Simulation summary

Crystal; Symmetry; System; Functional; Remark; Result
Ta; Im-3m; cadmium diffusion by exchange with a vacancy, on the Ta sublattice, in a pair with one Ta vacancy; RPBE on r2SCAN geometries; the same calculation in r2SCAN missed its lab check on differences between solutes; "activation energy of diffusion with equilibrium vacancies 3.55 eV; activation energy of diffusion at a fixed vacancy concentration 0.61 eV"
VN; P-6m2; iridium diffusion by exchange with a vacancy, N-site species + V_N pair, chemical-potential range cut off by elemental precipitation or spontaneous vacancies, stability against other compounds not imposed; PBEsol on r2SCAN geometries; "the same calculation in r2SCAN missed its lab check; may not be converged with the cell's size; an upper bound; diffusion in real samples may be far faster"; "activation energy of diffusion with equilibrium vacancies (V-rich) 3.43 eV; activation energy of diffusion with equilibrium vacancies (N-rich) 6.19 eV"
Rh; Fm-3m; osmium diffusion by exchange with a vacancy, on the Rh sublattice, in a pair with one Rh vacancy; PBEsol on r2SCAN geometries; the same calculation in r2SCAN missed its lab check on differences between solutes; "activation energy of diffusion with equilibrium vacancies 4.92 eV; activation energy of diffusion at a fixed vacancy concentration 2.75 eV"
CoSi2; Fm-3m; iron diffusion by exchange with a vacancy, Co-site species + V_Co pair, chemical-potential range cut off by elemental precipitation or spontaneous vacancies, stability against other compounds not imposed; r2SCAN; "this method missed its lab check; an upper bound; a lower path may be missing; diffusion in real samples may be far faster"; "activation energy of diffusion with equilibrium vacancies (Co-rich) 4.28 eV; activation energy of diffusion with equilibrium vacancies (Si-rich) 3.05 eV"
TiRu; Pm-3m; rhodium diffusion by exchange with a vacancy, Ru-site species + V_Ru pair, chemical-potential range cut off by elemental precipitation or spontaneous vacancies, stability against other compounds not imposed; PBEsol on r2SCAN geometries; "the same calculation in r2SCAN missed its lab check; an upper bound; diffusion in real samples may be far faster"; "activation energy of diffusion with equilibrium vacancies (Ru-rich) 6.83 eV; activation energy of diffusion with equilibrium vacancies (Ti-rich) 5.32 eV"
AlSc; Pm-3m; titanium diffusion by exchange with a vacancy, Sc-site species + V_Sc pair, chemical-potential range cut off by elemental precipitation or spontaneous vacancies, stability against other compounds not imposed; r2SCAN; "this method missed its lab check; the whole cell distorts, so it may depend on the cell's size; diffusion in real samples may be far faster"; "activation energy of diffusion with equilibrium vacancies (Sc-rich) 2.86 eV; activation energy of diffusion with equilibrium vacancies (Al-rich) 1.88 eV"
MoSi2; I4/mmm; Bi migration by the vacancy mechanism, on Si's site, paired with a vacancy of Si, rich limits set by the pure elements or spontaneous vacancies, ignoring other compounds; optB86b-vdW on r2SCAN geometries; "the same calculation in r2SCAN missed its lab check; may not be converged with the cell's size; diffusion in real samples may be far faster"; "activation energy of diffusion with equilibrium vacancies (Mo-rich) 1.46 eV; activation energy of diffusion with equilibrium vacancies (Si-rich) 2.15 eV"
Ni2Al3; P-3m1; Y migration by the vacancy mechanism, on Ni's site, paired with a vacancy of Ni, rich limits set by the pure elements or spontaneous vacancies, ignoring other compounds; optB86b-vdW on r2SCAN geometries; "the same calculation in r2SCAN missed its lab check; diffusion in real samples may be far faster"; "activation energy of diffusion with equilibrium vacancies (Ni-rich) 3.61 eV; activation energy of diffusion with equilibrium vacancies (Al-rich) 2.06 eV"
TiN; Fm-3m; Ga migration by the vacancy mechanism, on N's site, paired with a vacancy of N, rich limits set by the pure elements or spontaneous vacancies, ignoring other compounds; PBEsol on r2SCAN geometries; "the same calculation in r2SCAN missed its lab check; diffusion in real samples may be far faster"; "activation energy of diffusion with equilibrium vacancies (Ti-rich) 2.77 eV; activation energy of diffusion with equilibrium vacancies (N-rich) 5.31 eV"
RuSi; Pm-3m; cobalt diffusion by exchange with a vacancy, Ru-site species + V_Ru pair, chemical-potential range cut off by elemental precipitation or spontaneous vacancies, stability against other compounds not imposed; PBEsol on r2SCAN geometries; "the same calculation in r2SCAN missed its lab check; an upper bound; diffusion in real samples may be far faster"; "activation energy of diffusion with equilibrium vacancies (Ru-rich) 5.11 eV; activation energy of diffusion with equilibrium vacancies (Si-rich) 4.19 eV"
RhSi; Pnma; copper diffusion by exchange with a vacancy, substitutional on the Rh site, paired with a Rh vacancy, b < a < c setting, chemical potentials limited by the elemental phases or spontaneous vacancy formation, competing compounds neglected; optB86b-vdW on r2SCAN geometries; "the same calculation in r2SCAN missed its lab check; an upper bound; diffusion in real samples may be far faster"; "activation energy of diffusion with equilibrium vacancies (Rh-rich) 5.19 eV; activation energy of diffusion with equilibrium vacancies (Si-rich) 3.63 eV"
NbN; P-6m2; iridium diffusion by exchange with a vacancy, N-site species + V_N pair, chemical-potential range cut off by elemental precipitation or spontaneous vacancies, stability against other compounds not imposed; PBEsol on r2SCAN geometries; "the same calculation in r2SCAN missed its lab check; diffusion in real samples may be far faster"; "activation energy of diffusion with equilibrium vacancies (Nb-rich) 4.09 eV; activation energy of diffusion with equilibrium vacancies (N-rich) 6.75 eV"
ZrSi2; Cmcm; Ni migration by the vacancy mechanism, on Si's site, paired with a vacancy of Si, axes c < a < b, rich limits set by the pure elements or spontaneous vacancies, ignoring other compounds; optB86b-vdW on r2SCAN geometries; "the same calculation in r2SCAN missed its lab check; diffusion in real samples may be far faster"; "activation energy of diffusion with equilibrium vacancies (Zr-rich) 1.32 eV; activation energy of diffusion with equilibrium vacancies (Si-rich) 2.33 eV"
Ni3Si; Pm-3m; Cr migration by the vacancy mechanism, on Ni's site, paired with a vacancy of Ni, rich limits set by the pure elements or spontaneous vacancies, ignoring other compounds; PBEsol on r2SCAN geometries; "the same calculation in r2SCAN missed its lab check; an upper bound; diffusion in real samples may be far faster"; "activation energy of diffusion with equilibrium vacancies (Ni-rich) 2.73 eV; activation energy of diffusion with equilibrium vacancies (Si-rich) 2.03 eV"
TiSi2; Cmcm; Zr migration by the vacancy mechanism, on Ti's site, paired with a vacancy of Ti, axes a < c < b, rich limits set by the pure elements or spontaneous vacancies, ignoring other compounds; r2SCAN; "this method missed its lab check; an upper bound; diffusion in real samples may be far faster"; "activation energy of diffusion with equilibrium vacancies (Ti-rich) 8.17 eV; activation energy of diffusion with equilibrium vacancies (Si-rich) 6.76 eV"
Ag; Fm-3m; ruthenium diffusion by exchange with a vacancy, on the Ag sublattice, in a pair with one Ag vacancy; RPBE on r2SCAN geometries; the same calculation in r2SCAN missed its lab check on differences between solutes; "activation energy of diffusion with equilibrium vacancies 1.72 eV; activation energy of diffusion at a fixed vacancy concentration 1.09 eV"
TiC; Fm-3m; calcium diffusion by exchange with a vacancy, Ti-site species + V_Ti pair, chemical-potential range cut off by elemental precipitation or spontaneous vacancies, stability against other compounds not imposed; optB86b-vdW on r2SCAN geometries; "the same calculation in r2SCAN missed its lab check; an upper bound; a lower path may be missing; diffusion in real samples may be far faster"; "activation energy of diffusion with equilibrium vacancies (Ti-rich) 8.08 eV; activation energy of diffusion with equilibrium vacancies (C-rich) 7.22 eV"
TaN; P-62m; Fe migration by the vacancy mechanism, on Ta's site, paired with a vacancy of Ta, rich limits set by the pure elements or spontaneous vacancies, ignoring other compounds; r2SCAN; "this method missed its lab check; may not be converged with the cell's size; diffusion in real samples may be far faster"; "activation energy of diffusion with equilibrium vacancies (Ta-rich) 6.66 eV; activation energy of diffusion with equilibrium vacancies (N-rich) 3.96 eV"
Zr; P63/mmc; beryllium diffusion by exchange with a vacancy, on the Zr sublattice, in a pair with one Zr vacancy; r2SCAN; this method missed its lab check on differences between solutes; "activation energy of diffusion with equilibrium vacancies 3.28 eV; activation energy of diffusion at a fixed vacancy concentration 0.99 eV"
AlTi2N; P63/mmc; indium diffusion by exchange with a vacancy, on the Al sublattice, in a pair with one Al vacancy; r2SCAN; "this method missed its lab check; diffusion in real samples may be far faster"; activation energy of diffusion with equilibrium vacancies (against bulk Al) 3.88 eV